Computed values

Q: What does optB88-vdW give for a neutral vacancy on the ruthenium sublattice in tetragonal Zr₄RuPd [P4/mmm, no. 123] (relative to the pure elements, supercell of 24 atoms) (remark: doubtful: it includes the strain energy of another functional's geometry)?
A: The defect formation energy is 1.8 eV.

Q: What does HSE06 give for the tetragonal Ti₃MoCu₂(110) surface [P4/mmm, no. 123] (6.7 Å slab) (remark: doubtful: it includes the strain energy of another functional's geometry)?
A: The surface energy is 2.1 J/m².

Q: What does HSE12s give for the trigonal Ca₂Ni₃CuSi₂(112̄0) surface [P3m1, no. 156] (4.0 Å slab)?
A: The work function is 3.5 eV.

Q: What does r2SCAN give for a gallium atom occupying an aluminum lattice site in CNAS (Ca₃Al₃Si₂NbO₁₄) (1 in every 6 substituted)?
A: The substitution energy is 3.1 eV.

Task: estimate the B1WC result for a neutral vacancy on the titanium sublattice in orthorhombic PbTi₂O₅ [Pmmn, no. 59] (32-atom supercell).
Answer: computed widest gap near the Fermi level 1.715 eV and computed gap between filled and empty levels 1.715 eV

Q: What does r2SCAN give for a bromine atom occupying a sulfur lattice site in rhombohedral Ti₂InS [R3̄m, no. 166] (x_Br = 25%)?
A: The density of states within about 0.4 eV of the Fermi level is 0.829 states/eV per atom.

Task: estimate the r2SCAN result for a neutral Y vacancy in rock-salt YSe [Fm-3m] (32-atom cell, Se-rich).
Answer: defect formation energy -3.6 eV

Q: What does r2SCAN+rVV10 give for the monoclinic Y₈FeGa₂(110) surface [C2/m, no. 12] (14.3 Å slab)?
A: The work function is 3.2 eV.